Relaxed structures from a DFT study of interstitial Ni at the 90° Shockley partial in Si (Fd-3m)

They can include metastable forms and reference structures, such as a clean host or a free molecule. Learned potentials proposed many of the starting structures, and made any amorphous part.

The defect in the dipole's cell (NiSi576), relaxed in r2SCAN:
577
Lattice="18.8433 -18.9121 -0.0004 21.0148 18.9121 -0.0003 0 0 15.3992" pbc="T T T"
Si 16.458 -12.986 0.048
Si 23.081 -12.995 0.045
Si 18.673 -12.2 0.04
Si 25.253 -12.164 0.037
Si 11.931 -9.848 0.032
Si 14.17 -9.047 0
Si 9.705 -5.787 0.047
Si 30.722 5.795 0.041
Si 32.952 6.665 0.049
Si 26.255 9.057 0.002
Si 28.495 9.857 0.033
Si 15.166 12.175 0.032
Si 21.752 12.213 0.039
Si 17.34 13.006 0.041
Si 23.968 12.999 0.049
Si 21.007 -16.153 0.102
Si 16.558 -15.345 0.091
Si 7.475 -6.655 0.052
Si 9.695 -3.371 0.068
Si 31.742 -2.872 0.086
Si 5.066 -2.748 0.109
Si 35.362 2.763 0.103
Si 8.648 2.896 0.128
Si 30.743 3.377 0.055
Si 4.339 3.566 0.102
Si 17.24 15.359 0.096
Si 23.869 15.359 0.093
Si 19.417 16.164 0.1
Si 37.952 -0.39 0.189
Si 2.482 0.403 0.194
Si 35.698 0.408 0.249
Si 4.739 -0.392 0.261
Si 31.399 -0.547 0.402
Si 9.091 0.618 0.533
Si 11.36 0.628 1.424
Si 29.038 -0.517 1.613
Si 15.743 -0.396 1.691
Si 24.662 0.408 1.706
Si 26.37 -5.917 1.848
Si 26.446 -3.576 1.806
Si 13.148 -3.473 1.824
Si 19.898 -3.541 1.828
Si 28.654 -2.861 1.806
Si 15.449 -2.741 1.819
Si 22.134 -2.735 1.819
Si 22.404 -0.385 1.761
Si 18.004 0.396 1.755
Si 18.285 2.745 1.816
Si 24.974 2.752 1.823
Si 11.777 2.91 1.784
Si 27.279 3.479 1.824
Si 13.992 3.595 1.802
Si 20.522 3.551 1.829
Si 14.054 5.933 1.842
Si 15.294 -9.839 1.929
Si 21.947 -9.843 1.918
Si 28.519 -9.801 1.866
Si 17.526 -9.055 1.917
Si 24.143 -9.036 1.908
Si 30.741 -6.804 1.873
Si 17.558 -6.692 1.875
Si 24.165 -6.691 1.867
Si 13.084 -5.854 1.879
Si 19.791 -5.9 1.867
Si 20.631 5.911 1.867
Si 27.339 5.861 1.881
Si 16.259 6.705 1.864
Si 22.864 6.701 1.878
Si 9.686 6.796 1.861
Si 16.28 9.05 1.904
Si 22.898 9.065 1.918
Si 11.906 9.795 1.869
Si 25.13 9.848 1.931
Si 18.477 9.856 1.916
Si 17.696 -16.14 2.024
Si 19.893 -15.348 2.019
Si 13.09 -13.019 1.98
Si 19.787 -12.992 1.971
Si 15.318 -12.21 1.967
Si 21.985 -12.198 1.964
Si 10.814 -9.025 1.958
Si 10.827 -6.62 1.96
Si 32.907 -5.96 1.953
Si 6.318 -5.886 1.982
Si 32.832 -3.62 2.019
Si 6.245 -3.514 2.021
Si 34.974 -2.751 2.024
Si 8.466 -2.649 2.029
Si 31.955 2.654 2.019
Si 5.439 2.767 2.038
Si 34.179 3.519 2.017
Si 7.567 3.659 2.041
Si 7.507 5.99 1.968
Si 29.598 6.627 1.956
Si 29.61 9.033 1.958
Si 18.439 12.211 1.959
Si 25.106 12.219 1.968
Si 20.637 13.005 1.969
Si 20.532 15.36 2.016
Si 22.73 16.152 2.025
Si 1.412 -0.399 2.112
Si 39.019 0.412 2.109
Si 34.604 -0.403 2.186
Si 5.807 0.421 2.21
Si 32.301 0.305 2.349
Si 8.087 -0.311 2.392
Si 12.374 -0.305 3.419
Si 27.96 0.348 3.527
Si 25.697 -0.396 3.627
Si 14.668 0.405 3.591
Si 29.658 -3.749 3.738
Si 23.199 -3.531 3.748
Si 18.813 -2.75 3.75
Si 25.421 -2.744 3.725
Si 12.024 -2.646 3.74
Si 19.079 -0.398 3.688
Si 21.332 0.41 3.693
Si 14.998 2.748 3.719
Si 17.22 3.54 3.744
Si 10.774 3.757 3.735
Si 18.638 -9.842 3.847
Si 25.225 -9.825 3.837
Si 27.421 -9.05 3.793
Si 14.168 -9.048 3.849
Si 20.853 -9.049 3.838
Si 14.197 -6.667 3.808
Si 20.883 -6.69 3.797
Si 27.422 -6.731 3.774
Si 29.64 -6.053 3.775
Si 16.452 -5.902 3.795
Si 23.097 -5.887 3.788
Si 16.551 -3.539 3.75
Si 28.384 2.679 3.762
Si 21.609 2.761 3.75
Si 23.871 3.55 3.755
Si 17.325 5.897 3.784
Si 23.971 5.912 3.798
Si 10.78 6.061 3.773
Si 13 6.735 3.773
Si 19.539 6.701 3.796
Si 26.226 6.676 3.811
Si 13.004 9.053 3.796
Si 19.571 9.059 3.835
Si 15.196 9.843 3.83
Si 21.786 9.852 3.847
Si 16.556 -15.348 3.94
Si 16.456 -12.988 3.897
Si 23.084 -12.992 3.895
Si 18.671 -12.201 3.89
Si 25.256 -12.159 3.887
Si 11.929 -9.849 3.882
Si 7.475 -6.656 3.901
Si 9.705 -5.787 3.897
Si 9.695 -3.371 3.918
Si 30.725 3.377 3.913
Si 30.717 5.795 3.894
Si 32.948 6.663 3.899
Si 26.255 9.057 3.851
Si 28.494 9.857 3.882
Si 15.162 12.181 3.873
Si 21.753 12.212 3.888
Si 17.338 13.005 3.888
Si 23.969 12.998 3.898
Si 17.233 15.357 3.939
Si 23.871 15.358 3.941
Si 19.412 16.163 3.946
Si 21.009 -16.152 3.952
Si 31.775 -2.879 3.974
Si 5.067 -2.748 3.958
Si 37.939 -0.392 4.034
Si 2.485 0.403 4.042
Si 35.36 2.759 3.953
Si 8.648 2.896 3.978
Si 4.341 3.568 3.952
Si 4.741 -0.392 4.111
Si 35.678 0.403 4.092
Si 31.304 -0.606 4.353
Si 9.092 0.618 4.383
Si 29.053 -0.619 5.31
Si 11.36 0.628 5.273
Si 15.743 -0.396 5.542
Si 28.647 -2.906 5.639
Si 22.397 -0.384 5.62
Si 18.005 0.396 5.607
Si 24.65 0.411 5.577
Si 11.777 2.909 5.634
Si 28.521 -9.798 5.715
Si 30.737 -6.787 5.71
Si 17.559 -6.691 5.725
Si 24.163 -6.694 5.717
Si 13.084 -5.853 5.729
Si 19.791 -5.9 5.717
Si 26.369 -5.925 5.696
Si 26.43 -3.587 5.659
Si 13.148 -3.473 5.673
Si 19.899 -3.54 5.679
Si 15.448 -2.741 5.669
Si 22.135 -2.735 5.671
Si 18.286 2.746 5.666
Si 24.966 2.755 5.679
Si 27.266 3.495 5.694
Si 13.992 3.593 5.652
Si 20.522 3.552 5.679
Si 14.055 5.931 5.693
Si 20.631 5.911 5.717
Si 27.335 5.872 5.739
Si 16.259 6.706 5.712
Si 22.864 6.701 5.728
Si 9.687 6.798 5.71
Si 16.28 9.051 5.75
Si 11.904 9.808 5.715
Si 13.091 -13.016 5.83
Si 19.787 -12.993 5.82
Si 15.319 -12.208 5.816
Si 21.985 -12.198 5.813
Si 15.294 -9.838 5.779
Si 21.947 -9.844 5.767
Si 17.526 -9.054 5.767
Si 10.814 -9.024 5.808
Si 24.143 -9.038 5.757
Si 10.827 -6.62 5.81
Si 32.915 -5.978 5.809
Si 6.318 -5.886 5.832
Si 7.509 5.992 5.818
Si 29.596 6.63 5.809
Si 29.61 9.035 5.808
Si 22.898 9.064 5.768
Si 25.13 9.847 5.781
Si 18.477 9.856 5.764
Si 18.439 12.21 5.807
Si 25.106 12.218 5.818
Si 20.638 13.004 5.817
Si 17.697 -16.141 5.872
Si 19.894 -15.348 5.868
Si 32.859 -3.646 5.882
Si 6.244 -3.514 5.87
Si 34.989 -2.756 5.879
Si 8.465 -2.649 5.879
Si 39.017 0.411 5.95
Si 31.958 2.659 5.871
Si 5.44 2.768 5.887
Si 34.18 3.524 5.864
Si 7.568 3.66 5.891
Si 20.532 15.36 5.862
Si 22.73 16.152 5.872
Si 1.411 -0.399 5.957
Si 34.614 -0.411 6.042
Si 5.809 0.422 6.059
Si 8.088 -0.312 6.241
Si 32.328 0.318 6.213
Si 12.373 -0.305 7.269
Si 28.048 0.313 7.306
Si 14.667 0.405 7.441
Si 19.077 -0.398 7.542
Si 25.752 -0.396 7.461
Si 27.423 -9.049 7.642
Si 20.885 -6.689 7.647
Si 27.425 -6.729 7.624
Si 29.644 -6.053 7.624
Si 16.452 -5.901 7.645
Si 23.099 -5.886 7.637
Si 29.649 -3.748 7.593
Si 16.55 -3.538 7.6
Si 23.203 -3.529 7.599
Si 18.811 -2.749 7.599
Si 25.427 -2.739 7.578
Si 12.024 -2.646 7.59
Si 21.331 0.411 7.551
Si 14.999 2.748 7.569
Si 28.399 2.658 7.601
Si 21.606 2.762 7.603
Si 17.22 3.541 7.593
Si 23.868 3.551 7.61
Si 10.774 3.757 7.584
Si 17.324 5.899 7.633
Si 10.78 6.062 7.623
Si 12.999 6.738 7.621
Si 19.539 6.701 7.646
Si 13.003 9.058 7.64
Si 16.458 -12.987 7.746
Si 23.084 -12.991 7.744
Si 18.673 -12.2 7.739
Si 25.256 -12.158 7.736
Si 11.93 -9.847 7.732
Si 18.639 -9.84 7.697
Si 25.226 -9.825 7.687
Si 14.169 -9.047 7.699
Si 20.854 -9.047 7.687
Si 14.197 -6.666 7.658
Si 9.705 -5.787 7.747
Si 30.719 5.8 7.744
Si 23.969 5.914 7.651
Si 26.224 6.68 7.668
Si 32.95 6.667 7.749
Si 19.57 9.06 7.685
Si 26.254 9.06 7.704
Si 15.199 9.834 7.681
Si 21.785 9.852 7.697
Si 28.494 9.859 7.732
Si 15.17 12.167 7.726
Si 21.752 12.212 7.737
Si 17.343 13.002 7.738
Si 23.968 12.998 7.748
Si 21.009 -16.151 7.8
Si 16.558 -15.346 7.788
Si 7.474 -6.654 7.752
Si 9.695 -3.371 7.768
Si 31.777 -2.885 7.819
Si 5.066 -2.749 7.807
Si 35.362 2.761 7.8
Si 8.648 2.896 7.828
Si 30.73 3.385 7.761
Si 4.342 3.568 7.801
Si 17.247 15.355 7.792
Si 23.869 15.358 7.791
Si 19.423 16.163 7.796
Si 37.951 -0.391 7.88
Si 2.486 0.404 7.887
Si 35.695 0.405 7.936
Si 4.742 -0.392 7.958
Si 31.332 -0.606 8.214
Si 9.091 0.618 8.233
Si 11.36 0.628 9.123
Si 29.073 -0.615 9.161
Si 15.741 -0.396 9.392
Si 24.687 0.405 9.414
Si 26.371 -5.922 9.544
Si 26.437 -3.584 9.51
Si 13.148 -3.473 9.524
Si 19.899 -3.539 9.527
Si 28.654 -2.898 9.497
Si 15.448 -2.741 9.519
Si 22.134 -2.733 9.518
Si 22.42 -0.385 9.464
Si 18.001 0.397 9.457
Si 18.284 2.747 9.516
Si 24.976 2.751 9.526
Si 11.777 2.909 9.483
Si 27.278 3.479 9.537
Si 13.991 3.595 9.502
Si 20.52 3.553 9.531
Si 14.054 5.933 9.541
Si 15.296 -9.835 9.628
Si 21.948 -9.843 9.617
Si 28.521 -9.798 9.564
Si 17.527 -9.052 9.617
Si 24.144 -9.036 9.607
Si 30.74 -6.79 9.558
Si 17.56 -6.69 9.575
Si 24.165 -6.692 9.567
Si 13.085 -5.853 9.579
Si 19.792 -5.898 9.566
Si 20.63 5.912 9.568
Si 27.34 5.861 9.586
Si 16.259 6.704 9.564
Si 22.863 6.703 9.58
Si 9.686 6.798 9.559
Si 16.281 9.048 9.603
Si 22.897 9.066 9.619
Si 11.905 9.806 9.563
Si 25.129 9.849 9.633
Si 18.477 9.855 9.615
Si 17.699 -16.14 9.72
Si 19.896 -15.347 9.717
Si 13.095 -13.011 9.679
Si 19.789 -12.991 9.67
Si 15.322 -12.205 9.665
Si 21.986 -12.197 9.662
Si 10.814 -9.023 9.658
Si 10.827 -6.619 9.66
Si 32.92 -5.985 9.656
Si 6.317 -5.886 9.682
Si 32.868 -3.655 9.721
Si 6.244 -3.514 9.72
Si 34.994 -2.758 9.725
Si 8.465 -2.649 9.729
Si 31.967 2.667 9.716
Si 5.439 2.768 9.737
Si 34.187 3.53 9.712
Si 7.568 3.66 9.74
Si 7.508 5.991 9.667
Si 29.597 6.633 9.658
Si 29.61 9.036 9.658
Si 18.441 12.209 9.658
Si 25.105 12.219 9.669
Si 20.639 13.004 9.668
Si 20.534 15.359 9.715
Si 22.732 16.152 9.724
Si 1.419 -0.399 9.804
Si 39.03 0.413 9.795
Si 34.641 -0.408 9.884
Si 5.806 0.421 9.909
Si 32.368 0.331 10.049
Si 8.085 -0.312 10.091
Si 12.373 -0.305 11.119
Si 28.063 0.303 11.181
Si 25.76 -0.399 11.32
Si 14.666 0.405 11.291
Si 29.677 -3.741 11.439
Si 16.552 -3.538 11.45
Si 23.198 -3.529 11.446
Si 18.813 -2.749 11.449
Si 25.419 -2.74 11.423
Si 12.024 -2.646 11.44
Si 19.081 -0.398 11.386
Si 21.337 0.41 11.39
Si 14.997 2.749 11.419
Si 17.219 3.541 11.444
Si 10.774 3.757 11.434
Si 18.64 -9.839 11.546
Si 25.227 -9.824 11.536
Si 14.17 -9.045 11.549
Si 20.854 -9.047 11.537
Si 27.424 -9.047 11.491
Si 14.198 -6.665 11.508
Si 20.884 -6.689 11.496
Si 27.428 -6.726 11.472
Si 29.648 -6.047 11.469
Si 16.453 -5.9 11.495
Si 23.098 -5.886 11.486
Si 28.405 2.651 11.456
Si 21.61 2.761 11.451
Si 23.873 3.548 11.457
Si 17.323 5.898 11.485
Si 23.971 5.911 11.499
Si 10.78 6.061 11.472
Si 12.999 6.736 11.471
Si 19.538 6.702 11.497
Si 26.227 6.673 11.515
Si 13.004 9.056 11.489
Si 19.57 9.06 11.536
Si 15.199 9.835 11.533
Si 21.785 9.853 11.548
Si 16.563 -15.343 11.638
Si 16.461 -12.984 11.596
Si 23.084 -12.991 11.594
Si 18.675 -12.199 11.588
Si 25.257 -12.158 11.586
Si 11.931 -9.846 11.581
Si 7.474 -6.655 11.602
Si 9.705 -5.787 11.597
Si 9.694 -3.371 11.618
Si 35.368 2.765 11.648
Si 30.735 3.388 11.605
Si 30.721 5.801 11.591
Si 32.953 6.668 11.598
Si 26.256 9.055 11.553
Si 28.494 9.858 11.583
Si 15.169 12.169 11.579
Si 21.752 12.213 11.589
Si 17.342 13.003 11.589
Si 23.968 13 11.599
Si 17.241 15.355 11.645
Si 23.87 15.359 11.642
Si 19.419 16.162 11.648
Si 21.008 -16.151 11.651
Si 31.802 -2.878 11.654
Si 5.066 -2.748 11.658
Si 37.969 -0.39 11.725
Si 2.482 0.404 11.741
Si 8.647 2.896 11.678
Si 4.341 3.568 11.651
Si 4.739 -0.392 11.81
Si 35.725 0.411 11.774
Si 31.39 -0.592 12.03
Si 9.089 0.618 12.083
Si 29.163 -0.624 12.995
Si 11.359 0.628 12.974
Si 15.743 -0.396 13.24
Si 28.634 -2.942 13.329
Si 22.411 -0.384 13.309
Si 18.005 0.396 13.304
Si 24.672 0.405 13.259
Si 11.776 2.909 13.333
Si 28.52 -9.799 13.414
Si 30.743 -6.794 13.399
Si 17.561 -6.688 13.425
Si 24.16 -6.697 13.415
Si 13.085 -5.854 13.428
Si 19.793 -5.898 13.417
Si 26.363 -5.926 13.391
Si 26.417 -3.588 13.356
Si 13.148 -3.473 13.373
Si 19.901 -3.539 13.378
Si 15.448 -2.741 13.368
Si 22.137 -2.733 13.37
Si 18.286 2.745 13.365
Si 24.977 2.749 13.376
Si 27.282 3.473 13.39
Si 13.991 3.595 13.352
Si 20.522 3.551 13.378
Si 14.054 5.933 13.391
Si 20.631 5.911 13.417
Si 27.34 5.856 13.436
Si 16.259 6.705 13.415
Si 22.864 6.701 13.427
Si 9.686 6.797 13.409
Si 11.906 9.802 13.413
Si 13.101 -13.004 13.528
Si 19.787 -12.993 13.52
Si 15.326 -12.2 13.515
Si 21.984 -12.199 13.513
Si 15.298 -9.832 13.478
Si 21.946 -9.845 13.467
Si 17.529 -9.05 13.467
Si 10.815 -9.025 13.508
Si 24.141 -9.04 13.456
Si 10.827 -6.62 13.51
Si 32.918 -5.979 13.51
Si 6.317 -5.886 13.532
Si 7.508 5.991 13.517
Si 29.597 6.628 13.507
Si 16.28 9.05 13.455
Si 29.61 9.033 13.508
Si 22.898 9.065 13.468
Si 25.13 9.848 13.481
Si 18.477 9.856 13.466
Si 18.439 12.211 13.51
Si 25.105 12.219 13.518
Si 20.637 13.005 13.519
Si 17.696 -16.14 13.572
Si 19.893 -15.348 13.568
Si 32.852 -3.648 13.573
Si 6.244 -3.514 13.571
Si 34.986 -2.754 13.58
Si 8.465 -2.649 13.579
Si 31.98 2.684 13.554
Si 5.438 2.768 13.587
Si 34.197 3.541 13.561
Si 7.567 3.659 13.59
Si 20.533 15.361 13.566
Si 22.73 16.153 13.574
Si 1.413 -0.398 13.66
Si 34.679 -0.399 13.72
Si 39.021 0.412 13.655
Si 5.805 0.421 13.76
Si 8.085 -0.312 13.942
Si 32.434 0.363 13.856
Si 12.374 -0.305 14.968
Si 28.025 0.302 15.034
Ni 29.492 -1.57 15.073
Si 14.668 0.405 15.14
Si 19.079 -0.398 15.236
Si 25.742 -0.394 15.163
Si 21.333 0.41 15.239
Si 27.415 -9.062 15.342
Si 20.884 -6.689 15.346
Si 27.401 -6.745 15.323
Si 29.633 -6.129 15.328
Si 16.452 -5.901 15.345
Si 23.099 -5.886 15.337
Si 29.629 -3.847 15.318
Si 16.551 -3.538 15.3
Si 23.203 -3.53 15.299
Si 18.812 -2.75 15.298
Si 25.423 -2.737 15.278
Si 12.024 -2.646 15.29
Si 28.421 2.641 15.3
Si 14.998 2.748 15.268
Si 21.609 2.761 15.3
Si 17.22 3.54 15.293
Si 23.871 3.549 15.304
Si 10.774 3.757 15.284
Si 17.324 5.897 15.334
Si 23.971 5.912 15.347
Si 10.78 6.062 15.322
Si 13 6.737 15.321
Si 19.539 6.701 15.346
Si 13.004 9.057 15.341
Si 18.639 -9.84 15.397
Si 25.219 -9.832 15.387
Si 20.854 -9.047 15.387
Si 14.198 -6.666 15.358
Si 26.226 6.676 15.361
Si 19.57 9.06 15.386
Si 15.198 9.839 15.384
Si 21.785 9.852 15.397
